1. HfO2 (P21/c), baddeleyite structure, axes a < b < c, β = 100°, in biaxial tension in (001), equal strains in the plane, free along its normal: r²SCAN average in-plane true stress at 0.8% biaxial strain 3.52 GPa, average in-plane true stress at 2% biaxial strain 8.51 GPa, average in-plane true stress at 4% biaxial strain 15.9 GPa, average in-plane true stress at 5% biaxial strain 18.7 GPa, average in-plane true stress at 5.5% biaxial strain 20.0 GPa, average in-plane true stress at 5.7% biaxial strain 20.2 GPa
2. α-cristobalite SiO2(101) with 4.9 Q³ silanols/nm², C atom (bonded to H, 2 C and Y; one of 12 alike) of intact adsorbed Y(MeCp)3, surface coverage 0.61 nm⁻²: HSE06 ΔSCF on r2SCAN+rVV10 geometries (remark: not checked against measurements) core-level C 1s binding-energy shift (relative to C bonded to H, 2 C and Y in gaseous Y(MeCp)3, 1.41, 1.42 and 2.65 Å from its heavy neighbours) -0.39 eV
3. HfF4 + HCl → HfClF3 + HF (gas-phase protonolysis): transition-state theory with Eckart tunneling on r2SCAN-D4//ωB97X-D3(BJ) (remark: the same calculation in ωB97M-V missed its lab check on rates) log10(k∞/cm³ molecule⁻¹ s⁻¹) at 100 °C -12.8, log10(k∞/cm³ molecule⁻¹ s⁻¹) at 200 °C -12.7, log10(k∞/cm³ molecule⁻¹ s⁻¹) at 300 °C -12.6, log10(k∞/cm³ molecule⁻¹ s⁻¹) at 400 °C -12.6
4. hexagonal lanthanum(III) oxide (P-3m1), Sn on the La site (Sn_La), global-minimum configuration found for each charge state: DD-r2SCAN (remark: not checked against measurements) trap level Et − Ev (+1/-1) 3.49 eV, pressure coefficient of ε(+1/-1) − EV 13 meV/GPa, pressure coefficient of EC − ε(+1/-1) -10 meV/GPa
5. dissociation step H2(a) → 2 H(a) over Ru(0001) with an acac surface density of 1.9 nm⁻², 1.59 nm² cell, acac: acetylacetonate: optB88-vdW//rev-vdW-DF2 (remark: the same calculation in rev-vdW-DF2 missed its lab check on clean surfaces' barriers; the clean surface's cell may differ in width) change in apparent activation energy relative to the clean surface, both measured from the gas phase 0.12 eV
6. dinickel silicide (Pnma), random substitution of silicon by nickel, 3.1 defects per 100 lattice sites, i.e. 9% of the Si sublattice: r2SCAN on PBEsol geometries DOS at EF 0.42 states/(eV atom)
7. acetic acid adsorbed on 4H-SiC(0001), with one OH on each top Si atom, coverage 1.02 per nm², intact: r2SCAN+rVV10 (remark: an idealized termination) surface distortion energy 0.19 eV, E_def(adsorbate) 0.04 eV, interaction energy of the deformed adsorbate and surface -0.88 eV, nonlocal correlation contribution to the adsorption energy (dispersion) -0.19 eV
8. bare (111)-oriented iridium surface, C atom (bonded to O and 2 C, and to Ir of the surface; C-O 1.40 Å, C-C 1.44 to 1.52 Å, C-surface Ir 2.12 Å) of intact adsorbed hexafluoroacetylacetone (enol), surface coverage 0.98 nm⁻²: r2SCAN ΔSCF on r2SCAN+rVV10 geometries (remark: its lab check passed, but had no case like this) BE(C 1s) relative to the Fermi edge with single-line experimental calibration 286.00 eV
9. NH3 adsorbed on bare Al(111), coverage 0.91 per nm², intact: rev-vdW-DF2 (remark: the same calculation in r2SCAN+rVV10 missed its lab check) adsorbate binding energy Eb (more negative = stronger binding) -0.72 eV
10. amorphous InGaZnO4 of low density (5.24 g/cm³), O atom (bonded to 2 In and 1 Ga; 2.81 Å from the defect) at interstitial H (charge -1; as H on metal; nearest metals In at 1.8 Å, Zn at 2.7 Å, Zn at 2.7 Å, Ga at 2.9 Å and Ga at 3.3 Å): r²SCAN (remark: not checked against measurements; a learned potential made the glass; usually not the lowest form at this charge; without the cell's charged background, about 0.2 eV higher per unit of positive charge; with the core hole its sign may differ) initial-state contribution to the O 1s binding energy shift from the average over O atoms in the defect-free film -0.07 eV, O 1s BE shift (initial state only, same atom, defective minus pristine) -0.60 eV
11. diamond-cubic Ge (Fd-3m), K migration by the interstitial mechanism, path: the lowest for long-range travel, charge +1: r²SCAN (remark: this method missed its lab check) lowest principal component of the activation elastic dipole tensor, transition state minus the orientation average of the ground state (positive if the crystal expands) -10.2 eV, intermediate principal value of the saddle-point elastic dipole tensor relative to the orientation-averaged ground state (positive = expansive) 8.1 eV, largest principal value of the saddle-point elastic dipole tensor relative to the orientationally averaged ground-state dipole tensor (positive for lattice expansion) 8.1 eV
12. Si(110) surface with each topmost Si atom bonded to one H atom, etch step (*Si)(*SiH)SiF2 + HF(g) → (*SiH)SiF3 + *SiH (HF breaking the Si-Si back bond; once the site has reacted with 1 HF), computational cell spanning 1.25 nm² in the surface plane: transition-state theory on HSE06-D3(BJ)//r2SCAN+rVV10 with a CCSD(T) cluster correction (remark: r2SCAN+rVV10 missed its lab check on barriers; a higher saddle may lie on the way) log10 of the elementary-step rate per free surface site in s⁻¹ from the gas at p = 1 Torr and T = 25 °C -19.2, log10 of the elementary-step rate per free surface site in s⁻¹ from the gas at p = 1 Torr and T = 250 °C -9.8, log10 of the elementary-step rate per free surface site in s⁻¹ from the gas at p = 1 Torr and T = 600 °C -4.7, log10 of the rate constant in s⁻¹ for passage from the adsorbed state through the TS at 25 °C -13.2, log10 of the rate constant in s⁻¹ for passage from the adsorbed state through the TS at 250 °C -2.6
13. bixbyite indium sesquioxide (Ia-3), N–Ge defect pair (N_O–Ge_In), charge 0, on the In site with 6 O at 2.18 Å, atom: N with 1 Ge at 1.92 Å and 3 In at 2.15 to 2.20 Å, part of the defect: PBEsol ΔSCF on r2SCAN geometries (remark: such values missed their lab check) N 1s binding energy minus that of nitrogen substituting for oxygen in charge state -1 0.67 eV
14. monoclinic gallia, As on the O site (As_O), O site type: 3 × Ga at mean 1.87 Å, spin polarization 1 μB at q = +2 and 0 μB at q = +1, metastable minimum used for q = +2: DD-r2SCAN (remark: one charge is never the lowest (negative U); such values missed their lab check) lattice relaxation energy in charge state +2, starting from the relaxed structure of charge state +1 1.09 eV, Huang–Rhys factor on the q = +2 potential energy surface, starting from the q = +1 structure 33, effective phonon energy ħΩ in charge state +2, along the +2/+1 configuration coordinate 27 meV, lattice relaxation energy in charge state +1, starting from the relaxed structure of charge state +2 1.32 eV, Huang–Rhys factor on the q = +1 potential energy surface, starting from the q = +2 structure 34, effective phonon energy ħΩ in charge state +1, along the +2/+1 configuration coordinate 33 meV
15. unsupported 8-cation-layer (011) slab cleaved from ferroelectric o-Hf0.5Zr0.5O2 (Pca21), c-axis polarization, plane-by-plane Hf/Zr alternation, 1 extra F⁻ on the + surface and as many extra H⁺ on the − surface per 37 Å² cell: r2SCAN+rVV10 (remark: not checked against measurements) average bond distance in metal layer 1 counting from the positively polarised surface 2.075 angstrom, average bond distance in metal layer 2 counting from the positively polarised surface 2.134 angstrom, average bond distance in metal layer 3 counting from the positively polarised surface 2.143 angstrom, average bond distance in metal layer 4 counting from the positively polarised surface 2.140 angstrom, average bond distance in metal layer 5 counting from the positively polarised surface 2.138 angstrom, average bond distance in metal layer 6 counting from the positively polarised surface 2.137 angstrom
16. otherwise H-covered Si(001)-2×1, reaction SiHCl3(g) → SiCl3* + H* (dissociative adsorption; SiCl3 goes to the Si atom and H to the Ge atom) at the two atoms of one dimer (bare Si and bare Ge), 2.36 nm² cell: transition-state theory on HSE06-D3(BJ)//r2SCAN+rVV10 (remark: r2SCAN+rVV10 missed its lab check on barriers) common logarithm of the rate constant in s⁻¹ for the adsorbed reactant to cross the barrier at 800 °C 9.3, common logarithm of the rate constant in s⁻¹ for the adsorbed reactant to cross the barrier at 1000 °C 9.7
17. Mg5Ga2 (Ibam), r2SCAN structure, axes c < a < b: r2SCAN + Boltzmann transport with a constant mean free path (remark: not checked against measurements) Δρ⊥/ρ0 (orbital, averaged over three axes, Bλ = 100 T·nm) 4.1 %, Δρ⊥/ρ0 (orbital, averaged over three axes, Bλ = 1000 T·nm) 73 %, longitudinal Lorentz-force magnetoresistance Δρ/ρ0 (three-axis mean, B × mean free path = 100 T nm) 2.1 %, longitudinal Lorentz-force magnetoresistance Δρ/ρ0 (three-axis mean, B × mean free path = 1000 T nm) 27 %
18. gas-phase reaction BH2(NMe2) → BH3 + MeN=CH2: ωB97M-V transition-state imaginary wavenumber (magnitude) 292 cm-1, d(C-H) of the breaking bond in the transition state 2.147 angstrom, d(B-N) of the breaking bond in the transition state 1.788 angstrom, interatomic distance between boron and hydrogen in the transition state, for the bond that forms 1.223 angstrom
19. interfacial Nb at coincident Mo(001)/TiN(001), 1 solute per 0.79 nm², 8:9 surface unit cell match, twist angle 45°, TiN strain -0.7% and -0.7%: RPBE (remark: the same calculation in r2SCAN missed its lab check; an idealized interface, with no sites tried inside the TiN) ΔW_sep per solute atom (Rice-Wang), solute on the TiN fracture surface, negative for embrittlement 4.49 eV
20. Ga-Zn-O in the amorphous phase (Ga:Zn at. ratio 5:1), Ga atom (with a share of the trapped electrons; neighbours O at 1.91, 1.91 and 1.92 Å; nearest metal Ga at 2.48 Å; 2.0 Å from the defect) at an O vacancy holding one H (charge -1; as H on metal; the missing O was bonded to 3 Ga; nearest metals Ga at 1.3 Å, Ga at 2.0 Å, Ga at 2.4 Å, Ga at 3.0 Å and Ga at 3.5 Å): LAK ΔSCF on r2SCAN geometries (remark: not checked against measurements; a learned potential made the glass; metals trap two of the electrons, and in HSE06 such forms are almost never as stable as charge +1; without the cell's charged background, about 0.2 eV higher per unit of positive charge) core-electron binding energy shift ΔCEBE of Ga 2p from the Ga mean in the defect-free film -0.69 eV
21. TiN(111)/o-Hf0.5Zr0.5O2/TiN(111) capacitor with 5.6 excess O atoms/nm², O atom (bonded to 3 Ti at 2.10 to 2.40 Å and 2 Zr at 2.17 to 2.32 Å; 2.9 Å from the defect's centre; 1.5 Å outside the electrode's outer plane that the polarization points away from) at F on O's site (1.3 Å outside the electrode's outer plane that the polarization points away from) in a stack: LAK ΔSCF on r2SCAN geometries (remark: atoms' shifts narrowly missed their lab check; one small model of the interface; the oxide has a head-to-head domain wall; the shift's zero is unsure by a few tenths of an eV) core-level O 1s binding-energy shift (relative to the mean line 3 to 5.5 Å from the metal in the orthorhombic Hf0.5Zr0.5O2 without the defect) -0.32 eV
22. amorphous In-Zn oxide (In:Zn = 1:3), O atom (bonded to 4 Zn at 1.94 to 2.07 Å), defect-free, quenched sample 2: r2SCAN with semicore states (remark: such values missed their lab check; a learned potential made the glass) ¹⁷O quadrupole coupling constant (C_Q) -3.53 MHz
23. gas-phase reaction Si(CH3)2(N(CH3)2)2 + Si(NH2)(OSiH3)3 → Si(CH3)2(N(CH3)2)(NHSi(OSiH3)3) + HN(CH3)2, second reactant: a molecular model of an amino group on oxide; surface modeled: silicon oxynitride: ωB97M-V//ωB97X-D3(BJ) (remark: not checked against measurements) ΔH‡(298 K) relative to separated reactants on the singlet surface 99.3 kJ/mol
24. gaseous AlH(OH)2, name: hydridodihydroxoaluminium: ωB97X-D3(BJ) center-to-ligand Al-H separation 1.569 angstrom, center-to-ligand Al-O separation 1.699 angstrom, smallest hydrogen–aluminum–oxygen angle 119 deg, largest ∠H–Al–O 123 deg, oxygen–aluminum–oxygen angle 118 deg